Simulation summary

formula	case	theory	remark	result
amorphous multicomponent oxide with In, Ga and Zn cations in a mole ratio of 3:2:1	O atom (bonded to 1 In, 1 Ga and 1 Zn at 1.86 to 2.11 Å), defect-free, quenched sample 3	HSE06 on r2SCAN geometries	such values missed their lab check; a learned potential made the glass	¹⁷O NMR quadrupolar coupling parameter C_Q 6.94 MHz
amorphous In-Zn oxide (In:Zn = 2:1)	O atom (bonded to 3 In and 1 Zn at 1.97 to 2.28 Å), defect-free, quenched sample 8	r2SCAN	such values missed their lab check; a learned potential made the glass	¹⁷O NMR quadrupolar coupling parameter C_Q -2.13 MHz; electric field gradient asymmetry parameter 0.55
amorphous multicomponent oxide with In, Ga and Zn cations in a mole ratio of 1:3:6	O atom (bonded to 2 Ga and 1 Zn at 1.87 to 1.97 Å), defect-free, quenched sample 7	r2SCAN	such values missed their lab check; a learned potential made the glass; the sign means little, as η is near 1	¹⁷O NMR quadrupolar coupling parameter C_Q 3.93 MHz; electric field gradient asymmetry parameter 0.91
gallium zinc oxide (amorphous, 2 Ga per 1 Zn)	O atom (bonded to 3 Ga; 3.99 Å from the defect) at interstitial H (charge -1; as H on metal; nearest metals Zn at 1.7 Å, Zn at 1.7 Å, Ga at 2.5 Å, Ga at 3.1 Å and Ga at 3.3 Å)	LAK on r2SCAN geometries	such values missed their lab check; a learned potential made the glass; usually not the lowest form at this charge; includes a lasting rearrangement of the glass	¹⁷O NMR quadrupolar coupling parameter C_Q 4.73 MHz
gallium zinc oxide (amorphous, 1 Ga per 5 Zn)	O atom (bonded to 3 Zn; 2.81 Å from the defect) at an O vacancy holding two H (charge +2; as one H on metal and a hydroxyl; the missing O was bonded to 1 Ga and 3 Zn; nearest metals Ga at 1.8 Å, Zn at 1.9 Å, Zn at 2.5 Å, Ga at 3.2 Å and Zn at 3.2 Å)	HSE06 on r2SCAN geometries	such values missed their lab check; a learned potential made the glass	¹⁷O NMR quadrupolar coupling parameter C_Q 3.39 MHz
indium gallium oxide (amorphous, 1 In per 5 Ga)	O atom (bonded to 2 Ga; 2.56 Å from the defect) at an O vacancy holding one H (charge +1; as H on metal; the missing O was bonded to 3 Ga; nearest metals Ga at 1.5 Å, Ga at 1.9 Å, Ga at 3.4 Å, Ga at 3.6 Å and Ga at 3.6 Å)	LAK on r2SCAN geometries	such values missed their lab check; a learned potential made the glass; includes a lasting rearrangement of the glass	¹⁷O NMR quadrupolar coupling parameter C_Q -6.94 MHz
amorphous multicomponent oxide with In, Ga and Zn cations in a mole ratio of 1:2:1	O atom (neighbours Ga at 1.81 Å (which has 4 O), Zn at 2.08 Å (5 O), In at 2.14 Å (5 O); 2.91 Å from the defect) at interstitial H (charge -1; as H on metal; nearest metals Ga at 1.6 Å, Zn at 2.6 Å, Ga at 2.8 Å, Zn at 2.9 Å and In at 3.0 Å)	HSE06 on r2SCAN geometries	such values missed their lab check; a learned potential made the glass; usually not the lowest form at this charge; includes a lasting rearrangement of the glass	¹⁷O NMR quadrupolar coupling parameter C_Q 6.30 MHz; electric field gradient asymmetry parameter 0.53
amorphous In-Ga-Zn oxide (In:Ga:Zn = 3:1:2)	O atom (neighbours Zn at 1.97 Å (which has 4 O), In at 2.09 Å (6 O), In at 2.22 Å (4 O), In at 2.33 Å (6 O); 3.73 Å from the defect) at an O vacancy holding one H (charge -1; as H on metal; the missing O was bonded to 3 In and 1 Ga; nearest metals In at 2.0 Å, Ga at 2.1 Å, In at 2.2 Å, In at 2.2 Å and Zn at 3.3 Å)	r2SCAN	such values missed their lab check; a learned potential made the glass; it may ionize in a larger cell; metals trap two of the electrons, and in HSE06 such forms are almost never as stable as charge +1	¹⁷O NMR quadrupolar coupling parameter C_Q 2.77 MHz; electric field gradient asymmetry parameter 0.56
amorphous multicomponent oxide with In, Ga and Zn cations in a mole ratio of 1:1:2	O atom (bonded to 1 In, 1 Ga and 2 Zn; to 1 In, 1 Ga and 1 Zn without the defect; 2.77 Å from the defect) at an O vacancy with one H 2.1 Å away (charge -1; as H on metal; the missing O was bonded to 2 Ga and 1 Zn; the metals nearest to the vacant site are Ga at 1.4 Å, Ga at 1.4 Å, Zn at 2.1 Å, In at 3.1 Å and Zn at 3.1 Å)	r2SCAN	such values missed their lab check; a learned potential made the glass; metals trap two of the electrons, and in HSE06 such forms are almost never as stable as charge +1	¹⁷O NMR quadrupolar coupling parameter C_Q 2.50 MHz; electric field gradient asymmetry parameter 0.45
amorphous In-Zn oxide (In:Zn = 5:1)	O atom (bonded to 3 In at 2.03 to 2.10 Å), defect-free, quenched sample 3	HSE06 on r2SCAN geometries	such values missed their lab check; a learned potential made the glass	¹⁷O NMR quadrupolar coupling parameter C_Q 4.88 MHz
amorphous In-Ga-Zn oxide (In:Ga:Zn = 3:1:1)	O atom (bonded to 2 In and 1 Ga; 3.15 Å from the defect) at interstitial H (charge -1; as a hydroxyl; nearest metals Ga at 2.4 Å, In at 2.5 Å, In at 2.6 Å, Ga at 2.9 Å and In at 3.1 Å)	r2SCAN	such values missed their lab check; a learned potential made the glass; it may ionize in a larger cell; metals trap two of the electrons, and in HSE06 such forms are almost never as stable as charge +1; includes a lasting rearrangement of the glass	¹⁷O NMR quadrupolar coupling parameter C_Q 3.81 MHz; electric field gradient asymmetry parameter 0.84
gallium zinc oxide (amorphous, 1 Ga per 2 Zn)	O atom (bonded to 4 Zn at 1.92 to 2.10 Å), defect-free, quenched sample 6	HSE06 on r2SCAN geometries	such values missed their lab check; a learned potential made the glass	¹⁷O NMR quadrupolar coupling parameter C_Q 3.82 MHz
amorphous multicomponent oxide with In, Ga and Zn cations in a mole ratio of 2:1:2	O atom (bonded to 2 In and 2 Zn; 3.15 Å from the defect) at an O vacancy (charge +2; the missing O was bonded to 3 In; nearest metals In at 2.3 Å, In at 2.4 Å, In at 2.5 Å, Zn at 3.2 Å and In at 3.4 Å)	LAK on r2SCAN geometries	such values missed their lab check; a learned potential made the glass; includes a lasting rearrangement of the glass	¹⁷O NMR quadrupolar coupling parameter C_Q 2.10 MHz
amorphous In-Ga-Zn oxide (In:Ga:Zn = 2:3:1)	O atom (bonded to 1 In and 2 Ga; to 3 Ga without the defect; 1.45 Å from the defect) at an O vacancy (charge +2; the missing O was bonded to 1 In and 2 Ga; nearest metals In at 1.9 Å, Ga at 2.5 Å, Ga at 2.6 Å, Ga at 3.0 Å and Ga at 3.3 Å)	HSE06 on r2SCAN geometries	such values missed their lab check; a learned potential made the glass	¹⁷O NMR quadrupolar coupling parameter C_Q 5.21 MHz
amorphous In-Zn oxide (In:Zn = 1:3)	O atom (bonded to 5 Zn; 2.49 Å from the defect) at interstitial H (charge +1; as a hydroxyl; nearest metals Zn at 2.2 Å, Zn at 2.3 Å, Zn at 2.5 Å, Zn at 2.7 Å and Zn at 2.7 Å)	HSE06 on r2SCAN geometries	such values missed their lab check; a learned potential made the glass	¹⁷O NMR quadrupolar coupling parameter C_Q -2.03 MHz
amorphous multicomponent oxide with In, Ga and Zn cations in a mole ratio of 1:1:4	O atom (bonded to 1 In and 3 Zn; 3.34 Å from the defect) at an O vacancy with one H 4.2 Å away (charge -1; as H on metal; the missing O was bonded to 4 Zn; the metals nearest to the vacant site are Zn at 1.5 Å, Zn at 1.7 Å, In at 2.1 Å, Zn at 2.7 Å and Zn at 3.3 Å)	r2SCAN	such values missed their lab check; a learned potential made the glass; it may ionize in a larger cell; metals trap two of the electrons, and in HSE06 such forms are almost never as stable as charge +1	¹⁷O NMR quadrupolar coupling parameter C_Q 2.94 MHz; electric field gradient asymmetry parameter 0.62
gallium zinc oxide (amorphous, 1 Ga per 1 Zn)	O atom (bonded to 2 Ga and 1 Zn at 1.82 to 1.95 Å) (the lower in coupling of 2 such), defect-free, quenched sample 6	r2SCAN	such values missed their lab check; a learned potential made the glass	¹⁷O NMR quadrupolar coupling parameter C_Q 5.63 MHz; electric field gradient asymmetry parameter 0.36
a-InGaZnO₄ (cooling rate 270 K/ps)	O atom (bonded to 2 In and 1 Ga; to 3 In and 1 Ga without the defect; 2.87 Å from the defect) at an O vacancy with one H 4.6 Å away (charge +1; as H on metal; the missing O was bonded to 1 In and 3 Zn; the metals nearest to the vacant site are Zn at 1.9 Å, Zn at 2.3 Å, In at 2.6 Å, Zn at 2.9 Å and Ga at 3.2 Å)	LAK on r2SCAN geometries	such values missed their lab check; a learned potential made the glass; includes a lasting rearrangement of the glass	¹⁷O NMR quadrupolar coupling parameter C_Q 5.06 MHz
amorphous multicomponent oxide with In, Ga and Zn cations in a mole ratio of 2:1:3	O atom (bonded to 1 In, 1 Ga and 2 Zn; 3.08 Å from the defect) at an O vacancy holding one H (charge -1; as H on metal; the missing O was bonded to 2 In and 1 Ga; nearest metals Ga at 2.0 Å, In at 2.4 Å, In at 2.4 Å, Zn at 3.1 Å and Ga at 3.1 Å)	LAK on r2SCAN geometries	such values missed their lab check; a learned potential made the glass; it may ionize in a larger cell; metals trap two of the electrons, and in HSE06 such forms are almost never as stable as charge +1; includes a lasting rearrangement of the glass	¹⁷O NMR quadrupolar coupling parameter C_Q 1.70 MHz
indium gallium oxide (amorphous, 1 In per 2 Ga)	O atom (bonded to 1 In and 2 Ga; 3.08 Å from the defect) at an O vacancy holding one H (charge +1; as H on metal; the missing O was bonded to 2 In and 2 Ga; nearest metals Ga at 1.9 Å, In at 2.1 Å, In at 2.3 Å, Ga at 2.5 Å and Ga at 3.7 Å)	HSE06 on r2SCAN geometries	such values missed their lab check; a learned potential made the glass; the structure isn't a minimum in HSE06	¹⁷O NMR quadrupolar coupling parameter C_Q 3.99 MHz
non-crystalline Ga₂O₃	O atom (bonded to 3 Ga; 3.44 Å from the defect) at an O vacancy (charge 0; the missing O was bonded to 3 Ga; nearest metals Ga at 1.6 Å, Ga at 1.7 Å, Ga at 1.8 Å, Ga at 3.2 Å and Ga at 3.4 Å)	HSE06 on r2SCAN geometries	such values missed their lab check; a learned potential made the glass	¹⁷O NMR quadrupolar coupling parameter C_Q 4.94 MHz
amorphous multicomponent oxide with In, Ga and Zn cations in a mole ratio of 1:4:1	O atom (bonded to 2 Ga and 1 Zn; 2.95 Å from the defect) at an O vacancy holding one H (charge +1; as H on metal; the missing O was bonded to 1 In, 1 Ga and 2 Zn; nearest metals Zn at 1.9 Å, Zn at 1.9 Å, In at 2.2 Å, Ga at 2.5 Å and Ga at 3.6 Å)	HSE06 on r2SCAN geometries	such values missed their lab check; a learned potential made the glass	¹⁷O NMR quadrupolar coupling parameter C_Q 3.93 MHz
indium zinc oxide (amorphous, 1 In per 5 Zn)	O atom (bonded to 2 In and 2 Zn; 2.96 Å from the defect) at an O vacancy with one H 2.2 Å away (charge -1; as H on metal; the missing O was bonded to 4 Zn; the metals nearest to the vacant site are Zn at 1.6 Å, Zn at 1.6 Å, Zn at 1.9 Å, Zn at 2.3 Å and Zn at 3.4 Å)	HSE06 on r2SCAN geometries	such values missed their lab check; a learned potential made the glass; it may ionize in a larger cell; metals trap two of the electrons, and in HSE06 such forms are almost never as stable as charge +1	¹⁷O NMR quadrupolar coupling parameter C_Q 3.08 MHz
amorphous Ga-Zn oxide (Ga:Zn = 5:1)	O atom (bonded to 3 Ga; 3.23 Å from the defect) at an O vacancy holding one H (charge -1; as H on metal; the missing O was bonded to 2 Ga and 2 Zn; nearest metals Zn at 1.6 Å, Ga at 1.8 Å, Ga at 2.1 Å, Zn at 2.2 Å and Ga at 3.2 Å)	HSE06 on r2SCAN geometries	such values missed their lab check; a learned potential made the glass; metals trap two of the electrons; the sign means little, as η is near 1	¹⁷O NMR quadrupolar coupling parameter C_Q 3.94 MHz